DFT results

## Pt(CH2CHCH2)2 adsorbed on Si-terminated PtSi(011) (axes b < a < c)
rev-vdW-DF2 results
zero-point energy change on adsorption: 0.03 eV
net Bader charge on the adsorbate: -1.37 e
work function change on adsorption (one adsorbate per 1.58 nm²): -0.77 eV
highest harmonic wavenumber of the adsorbate: 3107 cm-1

## dissociation of gaseous GaF<sub>3</sub>⁺ into GaF<sub>2</sub> and F⁺
ωB97M-V//ωB97X-D3(BJ) results
remark: not checked against measurements; unsure, as CCSD(T) disagrees
dissociation energy at 0 K: 8.68 eV

## gas-phase dissociative electron attachment e⁻ + ZnEt(NEtMe) → ZnEt + NEtMe⁻
PBE0-D3(BJ)//ωB97X-D3(BJ) results
remark: not checked against measurements
thermochemical threshold energy at 0 K: 2.30 eV

## Mo thermal ALD on Mo(110) with a Mo(toluene)2–CH<sub>3</sub>OH pulse sequence, doses: 10 Pa for 2 s then 100 Pa for 10 s, with 5 s purges
a mean-field microkinetic model on rev-vdW-DF2 (worse than guessing on published processes) results
remark: this model missed its lab check; the model has no sink for the precursor's carbon, so any that stays limits growth; saturation is unsure, as dense layers rebuild the surface; no growth of Mo, with solid C favoured; that may be false, as this functional puts deposition too far uphill; not yet steady
net Mo growth per cycle (200 °C): 0.00 atoms/nm²

## Ge2 Ni1 Sr1 (Cmcm), geometry optimized at the r²SCAN level, axis convention c < a < b
LAK + Boltzmann transport with a constant mean free path results
remark: the same calculation in r2SCAN missed its lab check; a component's sign depends on the scattering that is assumed; so anisotropic that a polycrystal's value can lie far from the mean
ordinary weak-field Hall coefficient at 295 K (negative if electron-like) (field along a): 2.33 ×10⁻¹⁰ m³/C
ordinary weak-field Hall coefficient at 295 K (negative if electron-like) (field along b): -0.150 ×10⁻¹⁰ m³/C
ordinary weak-field Hall coefficient at 295 K (negative if electron-like) (field along c): -0.196 ×10⁻¹⁰ m³/C
ordinary weak-field Hall coefficient at 295 K (negative if electron-like) (averaged over directions): 0.661 ×10⁻¹⁰ m³/C

## aqueous-phase conversion of Zr(OH)<sub>3</sub>(OHf(OH)<sub>3</sub>) and H<sub>3</sub>PO<sub>4</sub> into P(O)(OH)<sub>2</sub>(OHf(OH)<sub>3</sub>) and Zr(OH)<sub>4</sub>, pure water as a continuum only, non-dissociated solutes at 1 mol/L
ωB97M-V/C-PCM//B3LYP-D4 results
remark: checked against only a few measurements
Gibbs energy of reaction at 25 °C: -11.9 kJ/mol

## InGaZnO<sub>4</sub> with an amorphous structure, Ga atom (neighbours O at 1.79, 1.85 and 1.89 Å; H at 1.61 Å; nearest metal Ga at 2.99 Å; 1.61 Å from the defect) at an O vacancy holding one H (charge +1; as H on metal; the missing O was bonded to 1 In, 1 Ga and 2 Zn; nearest metals Ga at 1.9 Å, Zn at 2.3 Å, Zn at 2.4 Å, In at 2.5 Å and Zn at 3.2 Å)
r²SCAN results
remark: not checked against measurements; a learned potential made the glass; without the cell's charged background, about 0.2 eV higher per unit of positive charge; with the core hole its sign may differ
initial-state Ga 1s binding-energy shift (relative to its element's mean in the defect-free film): 0.12 eV
initial-state Ga 1s binding-energy shift (relative to the same atom without the defect): 0.23 eV

## an O vacancy near the interface of HfO2/SiO2 on Si(110), 0.9 Å into the amorphous HfO2 from interface 2, the first interface of SiO2 with HfO2, at a site bonded to 3 Hf
HSE06 results
remark: one site in one model; a lower structure may be missing; this method missed its lab check; includes rebonding
mass-weighted displacement ΔQ between the charge states (+2/0): 26.6 amu^½ Å

## isolated Bi atom on defective free-standing ML 1H-WSe<sub>2</sub> (one V_Se, upper Se sublayer), landing site for approach from below
r²SCAN+rVV10 results
remark: this method missed its lab check
height above the sheet's mid-plane: -4.85 Å

## (3NH<sub>2</sub> + NH<sub>3</sub>)/AlN(0001) with one adsorbate on each top-layer Al, Si atom (in Cl3Si; bonded to 3 Cl, and to N of the surface) of reacted SiCl4 (split into Cl3H2NSi (with NH2 from the slab, with no bond to the surface) and Cl (on Al)), surface concentration Γ = 1.00 nm⁻²
r²SCAN on r²SCAN+rVV10 geometries results
remark: the slab has an unscreened polarization field; other products may be lower
Bader charge of Si (ground state): 2.96 e
Bader charge of Si (with the core hole, counting its charge): 2.56 e
adsorbate's gain of Bader electrons with the core hole (which overstates the charge transfer): 0.32

## one Si-for-Al substitution 5.8 Å deep in RuAl(100) with Al termination
rev-vdW-DF2 results
remark: this method missed its lab check on pure metals
substitution energy (Si taken from solid Si, Al returned to solid Al): -0.36 eV

## reaction Ir(cyclo[CH2CHCHCHCHCH])(MeCp)* → Ir(MeCp)* + cyclo[CH2CHCHCHCHCH]* on Ir(211)
harmonic transition-state theory on rev-vdW-DF2 results
remark: this method missed its lab check on barriers; an earlier saddle may be higher
log10 of the backward rate constant in s⁻¹ (300 °C, per site at unit coverages): 6.3

## Al1 Cu1 (C2/m), Ti<sub>Al</sub>, Al site, Wyckoff position 2d, β = 125°
PBEsol results
remark: not checked against measurements
formation energy relative to that of Ti's most stable site (extreme Cu-rich limit, where a native defect costs no energy): 0.32 eV
formation energy relative to that of Ti's most stable site (extreme Al-rich limit, where a native defect costs no energy): 0.88 eV
formation energy relative to that of Ti's most stable site (chemical potentials midway between their two extremes): 0.41 eV

## Pb-substituted Ruddlesden-Popper Sr<sub>2</sub>TiO<sub>4</sub> (2 Pb on Sr sites per 4 f.u.), lowest arrangement found, stress-free, space group P-1, the ideal Ruddlesden-Popper cell's axes a ≤ b, single domain at 0 K and fixed strain
r²SCAN+rVV10 with PBEsol's Born charges and ε∞ results
remark: this method missed its lab check
permittivity between fields of ±1 MV/cm (along a): 75.5
polarization induced by 1 MV/cm (along a): 6.60 μC/cm²
energy density stored at 1 MV/cm (along a): 3.21 J/cm³

## oxygen vacancy in TiN(001)/amorphous Ta<sub>2</sub>O<sub>5</sub>/TiN(001) capacitor stack with 5.2 nm⁻² of additional oxygen, in amorphous Ta<sub>2</sub>O<sub>5</sub>, 8.4 Å from the outermost electrode layer at interface 2, site with 3 Ta nearest neighbours, areal density 8.6×10¹³ cm⁻²
HSE06 results
remark: one site in one model
charge state at the electrode's Fermi level: 2 e
number of Bader electrons that the electrode gains from the defect: 0.60
shortest distance across the vacancy, Ta-Ta: 3.44 Å

## zinc-blende SiGe, Si<sub>i</sub>, an ordered alloy, charge +1, spin 1/2, about C1 symmetry, nucleus: Si with 4 Ge at 2.38 to 2.40 Å, 3.47 Å from the atom with the most spin
PBEsol on HSE06 geometries results
remark: this charge is never the stable one; sensitive to the k-mesh; the isotropic part lacks core polarization
isotropic ²⁹Si hyperfine coupling a: -11.5 MHz
axial ²⁹Si hyperfine coupling b (A∥ = a + 2b): -0.56 MHz

## single gas-phase pair of neutral Sc and As atoms, lowest potential curve found, separated-atom asymptote set to zero
scalar-relativistic MP2 results
remark: not checked against measurements; less sure, as one determinant describes the pair poorly
interaction energy (1.3 Å apart): 30.47 eV

## rutile TiO<sub>2</sub>–GeO<sub>2</sub> with (110) superlattice ordering, alternating 2 and 1 cation planes, zero stress
r²SCAN+rVV10 results
remark: not checked against measurements
energy relative to 0.667 rutile TiO2 + 0.333 rutile GeO2: 31.7 meV per formula unit

## a-Si<sub>2</sub>N<sub>2</sub>O with mixed termination (1.7 NH<sub>2</sub> + 3.4 OH + 3.4 NH per nm²), reaction N-H* + Ge2H6 → N-GeH3* + GeH4, 1.18 nm² slab cell, gas phase at 10 Pa
transition-state theory on rev-vdW-DF2//r²SCAN+rVV10 results
remark: this method missed its lab check on sticking probabilities; a higher saddle may lie on the way; an approximate top, which may be no true saddle; its edge-sharing tetrahedra may be unusually reactive; one patch of a glass that a learned potential made; the slab has a lower form; with estimated vibrations
log10 of the net rate per site in s⁻¹, ignoring competing reactions (150 °C): -15.4
log10 of the net rate per site in s⁻¹, ignoring competing reactions (250 °C): -12.4
log10 of the net rate per site in s⁻¹, ignoring competing reactions (350 °C): -10.4
log10 of the net rate per site in s⁻¹, ignoring competing reactions (450 °C): -9.0

## gas-phase reaction SnCl4(NH2Me) → SnCl4 + MeNH2
a collision-limit estimate on PBE0-D3(BJ) results
remark: not checked against measurements
log10 of an upper bound on the high-pressure rate constant in s⁻¹ (200 °C): 9.2
log10 of an upper bound on the high-pressure rate constant in s⁻¹ (300 °C): 10.7
log10 of an upper bound on the high-pressure rate constant in s⁻¹ (400 °C): 11.7

## gas-phase dissociative ionization e⁻ + BH3(NMe3) → BH3 + NMe3⁺ + 2 e⁻
PBE0-D3(BJ)//ωB97X-D3(BJ) results
remark: not checked against measurements
thermochemical threshold energy at 0 K: 9.15 eV

## Cl_O in amorphous In-Ga oxide (In:Ga = 1:2), E<sub>F</sub> = E<sub>C</sub>, relative to ½Cl<sub>2</sub> and ½O<sub>2</sub>, O site with Ga neighbors at 1.88, 1.94, 2.03 and 2.07 Å in the pristine host
HSE06 (relaxed in HSE06) results
remark: a learned potential made the glass; not checked against measurements; one site in one model; includes a lasting rearrangement of the glass
formation energy (charge +1): 3.36 eV
formation energy (charge -1): 4.39 eV

## atomic H on the Si-terminated tetragonal WSi2(112) surface, weakest-bound of 8 H_ads per cell (9.7 nm⁻²), lowest-energy site, the rest coadsorbed
rev-vdW-DF2 results
vibrational frequency of H in the fixed host (lowest of three modes): 452 cm⁻¹
vibrational frequency of H in the fixed host (middle of three modes): 567 cm⁻¹
vibrational frequency of H in the fixed host (highest of three modes): 1840 cm⁻¹

## gas-phase dissociation iPrCpH → C8H11 (SMILES C[C](C)C1=CC=CC1) + H, parent molecule: 1-isopropylcyclopentadiene
CCSD(T)//ωB97X-D3(BJ) results
remark: not checked against measurements
bond dissociation energy at 0 K: 3.31 eV

## wurtzite GaN (P63mc), Ru on Ga's site, charge +1, atom: N with 1 Ru at 1.95 Å and 3 Ga at 1.98 to 1.99 Å, 1.9 Å from the defect
r²SCAN ΔSCF results
remark: such values missed their lab check
core-level N 1s binding-energy shift (relative to the perfect crystal): 0.82 eV
initial-state part of the N 1s shift (relative to the perfect crystal): 1.15 eV
final-state (screening) part of the N 1s shift (relative to the perfect crystal): -0.33 eV

## the gas-phase protolysis IrF6 + N2H4 → Ir(NH2NH)F5 + HF
transition-state theory with Eckart tunneling on r²SCAN-D4//ωB97X-D3(BJ) results
remark: the same calculation in ωB97M-V missed its lab check on rates; in ωB97M-V at 300 °C it's limited by collisions, so only an upper bound; spin-contaminated; one step's saddle wasn't found in DFT; needs a change of spin, so may be far slower; overstated, as the saddle lies below the reactants; strong spin-orbit coupling is left out
log10 of the rate constant in cm³ molecule⁻¹ s⁻¹ (100 °C, doublet path, high-pressure limit): -9.4
log10 of the rate constant in cm³ molecule⁻¹ s⁻¹ (200 °C, doublet path, high-pressure limit): -9.3
log10 of the rate constant in cm³ molecule⁻¹ s⁻¹ (300 °C, doublet path, high-pressure limit): -9.3
log10 of the rate constant in cm³ molecule⁻¹ s⁻¹ (400 °C, doublet path, high-pressure limit): -9.3

## amorphous 3:2:1 indium-gallium-zinc oxide, Ga atom (bonded to 5 O; to 4 O without the defect; 3.54 Å from the defect) at an O vacancy (charge +2; the missing O was bonded to 2 In and 2 Ga; nearest metals In at 2.2 Å, Ga at 2.2 Å, Ga at 2.3 Å, In at 2.4 Å and In at 3.0 Å)
LAK on r²SCAN geometries results
remark: such values missed their lab check; a learned potential made the glass; includes a lasting rearrangement of the glass
quadrupole coupling C_Q of ⁷¹Ga: -20.8 MHz

## polar Pca2₁ HfO<sub>2</sub> with cation-site Gd and anion-site F fractions of 3.12% and 1.56% respectively, unstressed, a single quasi-random Hf<sub>31</sub>GdO<sub>63</sub>F supercell, uniform P reversal in which polar and spacer layers trade places
HSE06 on r²SCAN+rVV10 geometries results
remark: not checked against measurements; may be too low, as this method's own top may lie elsewhere; another path to the same state is lower
switching barrier: 51.9 meV per formula unit

## bare α-quartz SiO2(0001), closed by siloxane bridges, reaction HfCl4 → HfCl3* + Cl* (dissociative adsorption), surface cell area 1.44 nm²
transition-state theory on ωB97M-V//r²SCAN+rVV10 results
remark: r2SCAN+rVV10 missed its lab check on barriers; a lower path may exist; may be largely strain; the saddle may be that of another motion
log10 of the rate of crossing the barrier in s⁻¹ (from the gas at 1 Torr, per free site, 100 °C): -47.9
log10 of the rate of crossing the barrier in s⁻¹ (from the gas at 1 Torr, per free site, 200 °C): -37.7
log10 of the rate of crossing the barrier in s⁻¹ (from the gas at 1 Torr, per free site, 300 °C): -31.0
log10 of the rate of crossing the barrier in s⁻¹ (from the gas at 1 Torr, per free site, 400 °C): -26.2
log10 of the rate constant of crossing the barrier in s⁻¹ (from the adsorbed state, 100 °C): -41.6
log10 of the rate constant of crossing the barrier in s⁻¹ (from the adsorbed state, 200 °C): -30.3

## amorphous Si<sub>3</sub>N<sub>4</sub>, surface groups: 4.3 NH<sub>2</sub>/nm² + 4.3 NH/nm², reaction N-H* + HfCp(NMe2)3 → N-Hf(C5H5)(NMe2)2* + HNMe2 (HfCp(NMe2)3 = (cyclopentadienyl)tris(dimethylamido)hafnium) at a full inhibitor layer of CF3COOH (bound by CF3COOH + NH2* → C2O2F3* + NH3; 3.4 per nm²), 1.16 nm² slab cell, gas phase at 10 Pa
transition-state theory on rev-vdW-DF2//r²SCAN+rVV10 results
remark: not checked against measurements; from a constrained structure, not a true saddle; its edge-sharing tetrahedra may be unusually reactive; one patch of a glass that a learned potential made; the slab has a lower form; with estimated vibrations
Arrhenius activation energy of the reaction from the adsorbed state (250 °C): 2.69 eV
log10 of the rate constant of the reaction from the adsorbed state in s⁻¹ (250 °C): -14.9
log10 of the reaction probability per collision (250 °C): -29.5

## imidazole adsorbed on W(110), with half a layer of O in threefold hollows (2×1), associative (non-dissociative) adsorption at 0.88 nm⁻²
vdW-DF2 results
remark: at best metastable, as a reacted form is lower in r2SCAN+rVV10
shortest bond from adsorbate N to surface W: 2.35 Å

## polar orthorhombic (Pca21) HfO2 with Al on 6.25% of the cation sites, Y on 6.25% of the cation sites and compensating vacancies on 3.12% of the O sites, stress-free, one quasi-random Hf28Al2Y2O62 cell, uniform polarization reversal with the polar and spacer layers swapping roles
r²SCAN+rVV10 results
remark: this method missed its lab check; the polar phase is strongly distorted; real films switch at far lower fields
intrinsic coercive field from the path's steepest slope (forward): 7.1 MV/cm
intrinsic coercive field from the path's steepest slope (backward): 4.3 MV/cm